Formula	Symmetry	Theory	Remark	Highest optical phonon frequency at Γ [1/cm]
Hf8C2N3	#12	PBEsol	without LO-TO splitting	677
HfZr4Zn	#123	MACE-MPA-0 (machine-learned potential)	without LO-TO splitting	155
La3BiSe2	#164	PBEsol	without LO-TO splitting	174
Pd2Au6Al	C2/m	r2SCAN	without LO-TO splitting	327